DFT results

BiLa2Te (11-20) surface (R-3m, #166), film thickness 9.2 Å
functional: HSE06 hybrid DFT
computed band gap: 0.00 eV

In2Ga2Se5Te (Cm), sheet, 2 layers
functional: PBEsol+D3
computed band gap: 0.00 eV

Ca5SrZn6 (100) surface (Cmmm, #65), film thickness 7.8 Å
functional: rev-vdW-DF2
computed band gap: 0.00 eV

BNi6Y2 (111) surface (Fm-3m, #225), film thickness 17.8 Å
functional: HSE06 hybrid DFT
computed band gap: 0.00 eV